## Ga2O3 in the amorphous state, Ga atom (bonded to 5 O; 3.79 Å from the defect) at interstitial H (charge +1; as a hydroxyl; nearest metals Ga at 2.3 Å, Ga at 2.4 Å, Ga at 2.7 Å, Ga at 2.7 Å and Ga at 3.0 Å)
DFT (r2SCAN) results
remark: not checked against measurements; a learned potential made the glass; without the cell's charged background, about 0.2 eV higher per unit of positive charge; with the core hole its sign may differ
initial-state Ga 1s core-level shift (CLS) from the mean Ga binding energy in the defect-free film: 0.20 eV
Ga 1s binding energy shift in the initial-state approximation, relative to the same atom without the defect: 0.05 eV